DFT results

Formula  Space group  System  Method  Theoretical minimum direct energy gap [eV]  measured
orthorhombic Al1 In1 N2  Pmma  -  r2SCAN+rVV10  0.965  Al0.5In0.5N (alloy, wurtzite, P63mc): optical gap = 2.56 eV (film, sputtered on sapphire, degenerate n-type 10^20-10^21 cm-3, Burstein-Moss shifted)
Sn2SSe3  P3m1  -  HSEsol  1.515  -
InAl2GaS6  R3  +1.2% biaxial strain in the (11-20) plane  DFT (LDA)  1.641  -
rhombohedral H1 Li1 Nb2 O6  R3  -  HSE06@PBE  5.127  -